HSE06 run on c-Si, Ge on a lattice site paired with C in an interstitial position, charge +1, spin 1/2, about Cs symmetry, nucleus: Si with 4 Si at 2.29 to 2.36 Å, 3.39 Å from the atom with the most spin, mean of 2 alike (remark: sensitive to the k-mesh) finished: Voronoi spin population of the atom = 0.041 electrons, s-projected spin magnetization within the atom's PAW sphere = 0.004 electrons, local p-channel spin population (PAW-sphere projection) = 0.018 electrons, d-orbital spin population in the atom's PAW sphere = 0.001 electrons